DFT results

1. ordered Ga0.5Al0.5Te in No. 140, on the lattice of GaAlSe2: DFT (LDA) DOS near EF (about ±0.2 eV) 0.063 states/eV per atom
2. Ge4NiOsY2 in No. 38: vdW-DF2 DOS near EF (about ±0.2 eV) 0.612 states/eV per atom
3. AgAu3In2Sn3 in No. 156, +2.25% shear strain between [11-20] and [0001]: DFT (PBEsol) (remark: doubtful) DOS near EF (about ±0.2 eV) 0.299 states/eV per atom
4. A15 IrNb3, +1.2% biaxial strain in the (111) plane: rMS-RPBEl DOS near EF (about ±0.2 eV) 0.640 states/eV per atom, ΔE vs. the undeformed cell 4.680 meV/atom, average of the two in-plane principal stresses (tension taken as positive) 3.939 GPa
5. CoAu7Si2 in I4/mmm, on the lattice of CoPt7Si2: DFT (r2SCAN) (remark: doubtful: the run may have ended in a false, metastable or unconverged electronic or spin state) DOS near EF (about ±0.2 eV) 0.629 states/eV per atom, spin polarization near the Fermi level -52.61 %
6. CaOPdS2 in No. 63, on the lattice of SrPdS2O: DFT (r2SCAN) DOS near EF (about ±0.2 eV) 0.400 states/eV per atom
7. α-ferric oxide, +3.38% shear strain between [11-20] and [0001]: MS-B86bl DOS near EF (about ±0.2 eV) 0.279 states/eV per atom, spin polarization near the Fermi level -27.71 %, highest spin moment of any atom 4.166 Bohr magnetons; vs lab value: unstrained Fe2O3 (α, corundum, R-3c): ordered moment = 5 μB (for Fe, approximate, neutron diffraction)
8. Ga2Rh2Sn in No. 164: DFT (LDA) DOS near EF (about ±0.2 eV) 0.525 states/eV per atom
9. CoPt3 in No. 221, -1.5% uniaxial strain along [110]: DFT (PBEsol) (remark: doubtful) DOS near EF (about ±0.2 eV) 1.358 states/eV per atom, mean carrier speed at the Fermi energy 3.370 10⁵ m/s, spin polarization near the Fermi level -39.83 %, ΔE vs. the undeformed cell 3.365 meV/atom
10. CCa2Ni6Si in No. 166: DFT (PBEsol) DOS near EF (about ±0.2 eV) 0.470 states/eV per atom
11. HfNbNiRu in No. 99: M06-SX (remark: doubtful) DOS near EF (about ±0.2 eV) 0.422 states/eV per atom
12. Cu2GeSe3TeZn in No. 8: DFT (r2SCAN) DOS near EF (about ±0.2 eV) 0.034 states/eV per atom